Computed values

Task: estimate the SOGGA result for In3AlP2Sb2 (space group Pmm2).
Answer: softest optical mode frequency at q = 0 (negative if unstable) 29.57 cm^-1

Q: What does r²SCAN give for LiSb3O4Br2 (space group Amm2)?
A: The softest optical mode frequency at q = 0 (negative if unstable) is 61.35 cm^-1, the ⟨ε_∞⟩ is 5.698 and the orientationally averaged refractive index in the long-wavelength limit is 2.387.

Task: estimate the PBEsol result for NbTi2AlB (space group P4/mmm).
Answer: softest optical mode frequency at q = 0 (negative if unstable) 164.9 cm^-1

Q: What does PET-OMAD-S+D3(BJ) (machine-learned potential) give for Cs2SnCl2I2 (space group I4/mmm) (-0.8% (100) biaxial strain)?
A: The softest optical mode frequency at q = 0 (negative if unstable) is 26.07 cm^-1.

Q: What does PET-MAD-S 1.6 (machine-learned potential) give for ordered AlAs0.2Sb0.8 (space group R3m)?
A: The softest optical mode frequency at q = 0 (negative if unstable) is 38.82 cm^-1, the κ_l,avg (300 K) is 30.98 W/m·K, the in-plane (⊥ c) lattice thermal conductivity at 300 K is 33.99 W/m·K and the directionally averaged lattice thermal conductivity at 300 K without isotope scattering is 31.60 W/m·K.

Q: What does PBEsol give for AuAg2In (space group Pmmm)?
A: The softest optical mode frequency at q = 0 (negative if unstable) is 76.08 cm^-1, the basal-plane resistivity due to electron-phonon scattering at 300 K is 5.655 uOhm cm, the e-ph resistivity at 300 K (I ∥ c) is 6.409 uOhm cm, the electron-phonon coupling constant λ is 0.344 and the electron mean free path (EMFP) at 300 K is 16.22 nm.

Q: What does HSE06 give for MgTlBiCl6 (space group P312)?
A: The softest optical mode frequency at q = 0 (negative if unstable) is 32.13 cm^-1.

Task: estimate the PBEsol result for Mn2Ge (space group P6_3/mmc) (+1% (0001) biaxial strain, out-of-plane dimension fixed).
Answer: softest optical mode frequency at q = 0 (negative if unstable) 39.36 cm^-1